[PBEsol ΔSCF on r2SCAN geometries] beta-trisilicon tetranitride, Hf on the Si site next to P on the Si site, charge -1, atom: Hf with 5 N at 2.01 to 2.30 Å, part of the defect (remark: such values missed their lab check, which had only other elements; the frozen core may make Hf's shifts 10 to 20% too large): core-level Hf 4f binding-energy shift (relative to Hf on Si's site at charge 0) = -0.15 eV
[r2SCAN on HSE06 geometries] rutile SnO2 in P42/mnm, In on Sn's site, charge +1, spin 1, about C2v symmetry, nucleus: Sn with 6 O at 2.06 to 2.07 Å, 3.73 Å from the atom with the most spin, mean of 2 alike (remark: the isotropic part lacks core polarization): isotropic ¹¹⁹Sn hyperfine coupling a = 11.5 MHz, axial ¹¹⁹Sn hyperfine coupling b (A∥ = a + 2b) = -0.23 MHz
[HSE06] amorphous SiO2 on (-201) β-Ga2O3, Si atom (bonded to 4 O at 1.60 to 1.74 Å; 2.9 Å from the defect's centre; 0.3 Å into the amorphous SiO2 from the interface) at an O vacancy (charge 0; 1.3 Å into the amorphous SiO2 from the interface) in a stack (remark: one small model of the interface): intrinsic-atomic-orbital (IAO) charge of Si (ground state) = 1.81 e
[r2SCAN] amorphous Ga-Zn mixed oxide with a molar Ga-to-Zn ratio of 2:1, Zn atom (bonded to 6 O; 3.43 Å from the defect) at an O vacancy holding two H (charge +2; as one H on metal and a hydroxyl; the missing O was bonded to 2 Ga and 2 Zn; nearest metals Ga at 1.7 Å, Ga at 2.3 Å, Zn at 2.4 Å, Zn at 2.5 Å and Ga at 3.5 Å) (remark: not checked against measurements; a learned potential made the glass; without the cell's charged background, about 0.2 eV higher per unit of positive charge; with the core hole its sign may differ): initial-state Zn 1s binding-energy shift (relative to its element's mean in the defect-free film) = 0.21 eV, initial-state Zn 1s binding-energy shift (relative to the same atom without the defect) = 0.18 eV
[B2GP-PLYP-D3(BJ)//ωB97X-D3(BJ)] the gas-phase dissociation NbCl5(C2H4) → NbCl5 + C2H4 (remark: not checked against measurements): bond dissociation energy at 0 K = 0.30 eV
[r2SCAN] P_Ta substitutional defect in amorphous Ir45Ta55, mean over sites (remark: not checked against measurements; a learned potential made the glass; some hops end in hardly any well; only 2 sites gave a value; sites were chosen for an easy hop of the host's atom): barrier to hop into a neighbouring Ta vacancy = 0.67 eV
[transition-state theory on RPBE with rev-vdW-DF2's prefactor] a single Na adatom on bare β-Mo2N(001) (remark: the same calculation in r2SCAN+rVV10 missed its lab check on barriers; only a scale, as the barrier is under 3 kT): rate per path of hopping in the easiest direction (250 °C) = 1.3e+11 s⁻¹, rate per path of hopping in the easiest direction (400 °C) = 2.4e+11 s⁻¹
[HSE06 on r2SCAN geometries] amorphous In-Ga oxide (In:Ga = 1:2), O atom (bonded to 2 In and 2 Ga; 2.77 Å from the defect) at interstitial H (charge -1; as H on metal; nearest metals Ga at 1.5 Å, Ga at 1.9 Å, Ga at 2.8 Å, In at 3.0 Å and Ga at 3.1 Å) (remark: such values missed their lab check; a learned potential made the glass; usually not the lowest form at this charge): quadrupole coupling C_Q of ¹⁷O = 2.91 MHz
[CCSD(T)//ωB97X-D3(BJ)] gas-phase ion-pair formation e⁻ + ZrCl4(NCMe) → ZrCl3(NCMe)⁺ + Cl⁻ + e⁻, NCMe: acetonitrile (remark: not checked against measurements): thermochemical threshold energy at 0 K = 7.07 eV
[r2SCAN] non-crystalline InGaZnO4 formed by cooling at 3 kelvin per picosecond, In atom (bonded to 6 O; 2.71 Å from the defect) at interstitial H (charge -1; as a hydroxyl; nearest metals Zn at 2.5 Å, In at 2.6 Å, In at 2.7 Å, In at 2.7 Å and In at 2.7 Å) (remark: such values missed their lab check, which had only other elements; a learned potential made the glass; metals trap two of the electrons, and in HSE06 such forms are almost never as stable as charge +1; includes a lasting rearrangement of the glass): quadrupole coupling C_Q of ¹¹⁵In = -233 MHz, field-gradient asymmetry η = 0.38
[HSE06] germanium, P-vacancy complex, at the measured lattice, charge -2, spin 1/2, about Cs symmetry, nucleus: Ge with 4 Ge at 2.45 to 2.46 Å, 4.29 Å from the atom with the most spin, mean of 2 alike (remark: probably depends on the cell's size; sensitive to the k-mesh; the isotropic part lacks core polarization): isotropic ⁷³Ge hyperfine coupling a = -4.84 MHz, axial ⁷³Ge hyperfine coupling b (A∥ = a + 2b) = -1.22 MHz
[r2SCAN] tantalum disilicide in P6_222, N interstitial defect, most stable site, N next to 2 Si and 1 Ta (remark: rough, from a coarse k-mesh): relaxation volume = 10.2 Å³
[r2SCAN+rVV10] bulk AgCl crystal in Fm-3m, etch reaction AgCl(s) + Hhfac(g) → Ag(hfac)(g) + HCl(g): overall reaction energy per atom removed = 2.82 eV
[PBEsol on HSE06 geometries] wurtzite AlN in P63mc, Ru on Al's site, charge -1, spin 1, about C3v symmetry, nucleus: Al with 4 N at 1.85 to 1.92 Å, 2.92 Å from the atom with the most spin, mean of 3 alike (remark: the ground state is unsure): net spin on the atom (in its Voronoi cell) = 0.002 electrons
[r2SCAN] titanium diboride in P6/mmm, AlB2-type structure, in shear on (10-10) along [-12-10], other stresses relaxed: distance between the B-B neighbours that the load stretches most (at 0% shear strain) = 1.746 Å, distance between the B-B neighbours that the load stretches most (at 1.4% shear strain) = 1.755 Å, distance between the B-B neighbours that the load stretches most (at 3.5% shear strain) = 1.768 Å, distance between the B-B neighbours that the load stretches most (at 7% shear strain) = 1.793 Å, distance between the B-B neighbours that the load stretches most (at 10.5% shear strain) = 1.819 Å, distance between the B-B neighbours that the load stretches most (at 14% shear strain) = 1.848 Å
[r2SCAN] amorphous In-Zn oxide (In:Zn = 2:1), In atom (neighbours O at 2.05, 2.05, 2.12, 2.16 and 2.31 Å; nearest metal Zn at 2.89 Å; 2.26 Å from the defect) at an O vacancy (charge +2; the missing O was bonded to 3 In and 1 Zn; nearest metals In at 2.3 Å, Zn at 2.4 Å, In at 2.7 Å, In at 2.8 Å and In at 3.0 Å) (remark: not checked against measurements; a learned potential made the glass; includes a lasting rearrangement of the glass; without the cell's charged background, about 0.2 eV higher per unit of positive charge; with the core hole its sign may differ): initial-state In 1s binding-energy shift (relative to its element's mean in the defect-free film) = 0.39 eV, initial-state In 1s binding-energy shift (relative to the same atom without the defect) = 0.66 eV